DFT results

Formula  Space group  Functional  Result
magnesium dititanate  P2$_1$  r2SCAN meta-GGA  effective e$_{33}$ along the optimum direction 0.25 C/m2; effective d$_{33}$ along the optimum direction 1.1 pC/N; largest shear piezoelectric modulus d 3.0 pC/N; hydrostatic charge coefficient d$_h$ (absolute value) 0.6 pC/N; highest longitudinal piezoelectric coefficient g 5.0 mV m/N; maximum thickness-mode electromechanical coupling coefficient k_t² 0.1 %
cristobalite-like GeSe2  I-42d  r2SCAN+rVV10 and r2SCAN  effective e$_{33}$ along the optimum direction 0.01 C/m2; effective d$_{33}$ along the optimum direction 1.3 pC/N; largest shear piezoelectric modulus d 10.1 pC/N; hydrostatic charge coefficient d$_h$ (absolute value) 0.0 pC/N; highest longitudinal piezoelectric coefficient g 14.9 mV m/N; maximum thickness-mode electromechanical coupling coefficient k_t² 0.0 %
Mg$_4$MnSe$_5$  I$\bar{4}$  r2SCAN+rVV10 and HSE06  effective e$_{33}$ along the optimum direction 0.26 C/m2; effective d$_{33}$ along the optimum direction 5.3 pC/N; largest shear piezoelectric modulus d 9.2 pC/N; hydrostatic charge coefficient d$_h$ (absolute value) 0.0 pC/N; highest longitudinal piezoelectric coefficient g 84.8 mV m/N; maximum thickness-mode electromechanical coupling coefficient k_t² 1.3 %
Ba$_5$Bi$_2$O$_{10}$  Cc  r2SCAN meta-GGA  effective e$_{33}$ along the optimum direction 0.53 C/m2; effective d$_{33}$ along the optimum direction 6.0 pC/N; hydrostatic charge coefficient d$_h$ (absolute value) 5.3 pC/N; highest longitudinal piezoelectric coefficient g 29.4 mV m/N; maximum thickness-mode electromechanical coupling coefficient k_t² 1.2 %; peak electromechanical coupling k² of the shear thickness mode 0.9 %
BaMg$_2$Ga$_2$N$_4$  Cm  r2SCAN meta-GGA  effective e$_{33}$ along the optimum direction 0.36 C/m2; effective d$_{33}$ along the optimum direction 2.0 pC/N; largest shear piezoelectric modulus d 4.0 pC/N; hydrostatic charge coefficient d$_h$ (absolute value) 0.3 pC/N; highest longitudinal piezoelectric coefficient g 14.1 mV m/N; maximum thickness-mode electromechanical coupling coefficient k_t² 0.4 %
SmCOB  Cm  r2SCAN meta-GGA  effective e$_{33}$ along the optimum direction 1.10 C/m2; effective d$_{33}$ along the optimum direction 11.7 pC/N; largest shear piezoelectric modulus d 24.6 pC/N; hydrostatic charge coefficient d$_h$ (absolute value) 3.0 pC/N; highest longitudinal piezoelectric coefficient g 99.4 mV m/N; maximum thickness-mode electromechanical coupling coefficient k_t² 6.7 %
Sr3GeSe4  Pmn21  r2SCAN+rVV10 and r2SCAN  effective e$_{33}$ along the optimum direction 1.82 C/m2; hydrostatic charge coefficient d$_h$ (absolute value) 1.8 pC/N; highest longitudinal piezoelectric coefficient g 129 mV m/N
BiGeSbO6  P312  r2SCAN meta-GGA  effective e$_{33}$ along the optimum direction 0.28 C/m2; effective d$_{33}$ along the optimum direction 2.0 pC/N; largest shear piezoelectric modulus d 4.3 pC/N; hydrostatic charge coefficient d$_h$ (absolute value) 0.0 pC/N; highest longitudinal piezoelectric coefficient g 10.0 mV m/N; maximum thickness-mode electromechanical coupling coefficient k_t² 0.1 %
Bi2ZnB2O7  Pba2  r2SCAN meta-GGA  effective e$_{33}$ along the optimum direction 0.63 C/m2; effective d$_{33}$ along the optimum direction 4.6 pC/N; largest shear piezoelectric modulus d 7.3 pC/N; hydrostatic charge coefficient d$_h$ (absolute value) 3.9 pC/N; highest longitudinal piezoelectric coefficient g 32.6 mV m/N; maximum thickness-mode electromechanical coupling coefficient k_t² 1.6 %
Tl3VO4  Imm2  r2SCAN meta-GGA  effective e$_{33}$ along the optimum direction 0.41 C/m2; effective d$_{33}$ along the optimum direction 18.1 pC/N; hydrostatic charge coefficient d$_h$ (absolute value) 10.0 pC/N; highest longitudinal piezoelectric coefficient g 143 mV m/N; maximum thickness-mode electromechanical coupling coefficient k_t² 4.4 %; peak electromechanical coupling k² of the shear thickness mode 5.6 %
GaHfSbO6  P42nm  r2SCAN meta-GGA  effective e$_{33}$ along the optimum direction 0.31 C/m2; effective d$_{33}$ along the optimum direction 1.3 pC/N; largest shear piezoelectric modulus d 2.9 pC/N; hydrostatic charge coefficient d$_h$ (absolute value) 0.8 pC/N; highest longitudinal piezoelectric coefficient g 9.1 mV m/N; maximum thickness-mode electromechanical coupling coefficient k_t² 0.2 %
Al2Te3  Cc  r2SCAN+rVV10 and r2SCAN  effective e$_{33}$ along the optimum direction 0.18 C/m2; effective d$_{33}$ along the optimum direction 3.3 pC/N; largest shear piezoelectric modulus d 5.0 pC/N; hydrostatic charge coefficient d$_h$ (absolute value) 1.4 pC/N; highest longitudinal piezoelectric coefficient g 40.0 mV m/N; maximum thickness-mode electromechanical coupling coefficient k_t² 0.6 %
ordered AuSe$_{0.5}$S$_{0.5}$  Cm  r2SCAN+rVV10 and r2SCAN  effective e$_{33}$ along the optimum direction 0.28 C/m2; effective d$_{33}$ along the optimum direction 12.7 pC/N; largest shear piezoelectric modulus d 27.4 pC/N; hydrostatic charge coefficient d$_h$ (absolute value) 8.4 pC/N; highest longitudinal piezoelectric coefficient g 121 mV m/N; maximum thickness-mode electromechanical coupling coefficient k_t² 2.2 %
ordered CdTe$_{0.75}$Se$_{0.25}$  P$\bar{4}$3m  r2SCAN+rVV10 and r2SCAN  effective e$_{33}$ along the optimum direction 0.13 C/m2; effective d$_{33}$ along the optimum direction 3.2 pC/N; largest shear piezoelectric modulus d 5.6 pC/N; hydrostatic charge coefficient d$_h$ (absolute value) 0.0 pC/N; highest longitudinal piezoelectric coefficient g 34.5 mV m/N; maximum thickness-mode electromechanical coupling coefficient k_t² 0.2 %
BaNbVO$_6$  P3  r2SCAN meta-GGA  effective e$_{33}$ along the optimum direction 0.56 C/m2; effective d$_{33}$ along the optimum direction 9.3 pC/N; largest shear piezoelectric modulus d 18.3 pC/N; hydrostatic charge coefficient d$_h$ (absolute value) 3.8 pC/N; highest longitudinal piezoelectric coefficient g 47.4 mV m/N; maximum thickness-mode electromechanical coupling coefficient k_t² 1.4 %
Zn$_2$SnGeAs$_4$  I$\bar{4}$  r2SCAN meta-GGA  effective e$_{33}$ along the optimum direction 0.13 C/m2; effective d$_{33}$ along the optimum direction 1.2 pC/N; largest shear piezoelectric modulus d 2.8 pC/N; hydrostatic charge coefficient d$_h$ (absolute value) 0.0 pC/N; highest longitudinal piezoelectric coefficient g 9.0 mV m/N; maximum thickness-mode electromechanical coupling coefficient k_t² 0.1 %
SrBiO$_2$(NO$_3$)  Cm  r2SCAN meta-GGA  effective e$_{33}$ along the optimum direction 0.21 C/m2; effective d$_{33}$ along the optimum direction 2.2 pC/N; largest shear piezoelectric modulus d 4.2 pC/N; hydrostatic charge coefficient d$_h$ (absolute value) 2.3 pC/N; highest longitudinal piezoelectric coefficient g 24.8 mV m/N; maximum thickness-mode electromechanical coupling coefficient k_t² 0.6 %
V$_2$MoSiO$_6$  P1  r2SCAN+U and HSE06  effective e$_{33}$ along the optimum direction 0.85 C/m2; effective d$_{33}$ along the optimum direction 5.4 pC/N; largest shear piezoelectric modulus d 9.6 pC/N; hydrostatic charge coefficient d$_h$ (absolute value) 1.3 pC/N; highest longitudinal piezoelectric coefficient g 46.7 mV m/N; maximum thickness-mode electromechanical coupling coefficient k_t² 1.8 %
Ag3Ga2AlSe6  I-4  r2SCAN meta-GGA  effective e$_{33}$ along the optimum direction 0.23 C/m2; effective d$_{33}$ along the optimum direction 5.4 pC/N; largest shear piezoelectric modulus d 13.5 pC/N; hydrostatic charge coefficient d$_h$ (absolute value) 0.0 pC/N; highest longitudinal piezoelectric coefficient g 60.9 mV m/N; maximum thickness-mode electromechanical coupling coefficient k_t² 0.6 %
Ge$_2$O$_3$(SO$_4$)  Pmn2$_1$  r2SCAN+rVV10 and r2SCAN  effective e$_{33}$ along the optimum direction 0.40 C/m2; effective d$_{33}$ along the optimum direction 10.5 pC/N; largest shear piezoelectric modulus d 16.5 pC/N; highest longitudinal piezoelectric coefficient g 183 mV m/N; maximum thickness-mode electromechanical coupling coefficient k_t² 4.4 %; peak electromechanical coupling k² of the shear thickness mode 4.9 %
Gd$_5$Lu$_3$O$_{12}$  I2$_1$2$_1$2$_1$  r2SCAN and HSE06  effective e$_{33}$ along the optimum direction 0.02 C/m2; effective d$_{33}$ along the optimum direction 0.2 pC/N; largest shear piezoelectric modulus d 0.5 pC/N; hydrostatic charge coefficient d$_h$ (absolute value) 0.0 pC/N; highest longitudinal piezoelectric coefficient g 1.2 mV m/N; maximum thickness-mode electromechanical coupling coefficient k_t² 0.0 %
ekanite (Ca$_2$ThSi$_8$O$_{20}$)  -  r2SCAN meta-GGA  effective e$_{33}$ along the optimum direction 0.00 C/m2; effective d$_{33}$ along the optimum direction 0.0 pC/N; largest shear piezoelectric modulus d 2.0 pC/N; hydrostatic charge coefficient d$_h$ (absolute value) 0.0 pC/N; highest longitudinal piezoelectric coefficient g 0.0 mV m/N; maximum thickness-mode electromechanical coupling coefficient k_t² 0.0 %
cadmium hydroxychloride  P6$_3$mc  r2SCAN+rVV10 and r2SCAN  effective e$_{33}$ along the optimum direction 0.95 C/m2; effective d$_{33}$ along the optimum direction 27.0 pC/N; largest shear piezoelectric modulus d 23.8 pC/N; hydrostatic charge coefficient d$_h$ (absolute value) 13.8 pC/N; highest longitudinal piezoelectric coefficient g 339 mV m/N; maximum thickness-mode electromechanical coupling coefficient k_t² 24.7 %
SrCaCu$_2$F$_8$  I$\bar{4}$  r2SCAN and HSE06  effective e$_{33}$ along the optimum direction 0.10 C/m2; effective d$_{33}$ along the optimum direction 2.5 pC/N; largest shear piezoelectric modulus d 13.1 pC/N; hydrostatic charge coefficient d$_h$ (absolute value) 0.0 pC/N; highest longitudinal piezoelectric coefficient g 35.0 mV m/N; maximum thickness-mode electromechanical coupling coefficient k_t² 0.1 %
Cu$_2$SiS$_3$  Cmc2$_1$  r2SCAN meta-GGA  effective e$_{33}$ along the optimum direction 0.11 C/m2; effective d$_{33}$ along the optimum direction 0.4 pC/N; largest shear piezoelectric modulus d 1.5 pC/N; hydrostatic charge coefficient d$_h$ (absolute value) 1.2 pC/N; highest longitudinal piezoelectric coefficient g 4.6 mV m/N; maximum thickness-mode electromechanical coupling coefficient k_t² 0.1 %
Sc$_2$VO$_4$(AsO$_4$)  I$\bar{4}$m2  r2SCAN meta-GGA  effective e$_{33}$ along the optimum direction 0.03 C/m2; effective d$_{33}$ along the optimum direction 0.3 pC/N; largest shear piezoelectric modulus d 3.3 pC/N; hydrostatic charge coefficient d$_h$ (absolute value) 0.0 pC/N; highest longitudinal piezoelectric coefficient g 2.3 mV m/N; maximum thickness-mode electromechanical coupling coefficient k_t² 0.0 %
ordered GaSb$_{0.5}$As$_{0.5}$  I$\bar{4}$2d  r2SCAN+rVV10 and r2SCAN  effective e$_{33}$ along the optimum direction 0.27 C/m2; effective d$_{33}$ along the optimum direction 2.6 pC/N; largest shear piezoelectric modulus d 4.5 pC/N; hydrostatic charge coefficient d$_h$ (absolute value) 0.0 pC/N; highest longitudinal piezoelectric coefficient g 19.2 mV m/N; maximum thickness-mode electromechanical coupling coefficient k_t² 0.4 %
KNiIO6  P312  r2SCAN meta-GGA  effective e$_{33}$ along the optimum direction 0.25 C/m2; effective d$_{33}$ along the optimum direction 2.3 pC/N; largest shear piezoelectric modulus d 5.3 pC/N; hydrostatic charge coefficient d$_h$ (absolute value) 0.0 pC/N; highest longitudinal piezoelectric coefficient g 26.6 mV m/N; maximum thickness-mode electromechanical coupling coefficient k_t² 0.4 %
Bi$_2$TeSe$_2$  R3m  r2SCAN+rVV10 and r2SCAN  effective e$_{33}$ along the optimum direction 0.46 C/m2; effective d$_{33}$ along the optimum direction 14.4 pC/N; largest shear piezoelectric modulus d 25.2 pC/N; hydrostatic charge coefficient d$_h$ (absolute value) 11.9 pC/N; highest longitudinal piezoelectric coefficient g 88.8 mV m/N; maximum thickness-mode electromechanical coupling coefficient k_t² 3.6 %
β-NaFeO2-type lithium indium diselenide  -  r2SCAN+rVV10 and r2SCAN  effective e$_{33}$ along the optimum direction 0.26 C/m2; effective d$_{33}$ along the optimum direction 6.4 pC/N; largest shear piezoelectric modulus d 11.9 pC/N; hydrostatic charge coefficient d$_h$ (absolute value) 0.7 pC/N; highest longitudinal piezoelectric coefficient g 82.7 mV m/N; maximum thickness-mode electromechanical coupling coefficient k_t² 1.4 %
Ag2GaAlO4  I-4  r2SCAN meta-GGA  effective e$_{33}$ along the optimum direction 0.39 C/m2; effective d$_{33}$ along the optimum direction 10.5 pC/N; largest shear piezoelectric modulus d 25.0 pC/N; hydrostatic charge coefficient d$_h$ (absolute value) 0.0 pC/N; highest longitudinal piezoelectric coefficient g 106 mV m/N; maximum thickness-mode electromechanical coupling coefficient k_t² 1.0 %
zinc silicate phase II  -  r2SCAN meta-GGA  effective e$_{33}$ along the optimum direction 0.19 C/m2; effective d$_{33}$ along the optimum direction 2.0 pC/N; largest shear piezoelectric modulus d 12.2 pC/N; hydrostatic charge coefficient d$_h$ (absolute value) 0.0 pC/N; highest longitudinal piezoelectric coefficient g 24.6 mV m/N; maximum thickness-mode electromechanical coupling coefficient k_t² 0.2 %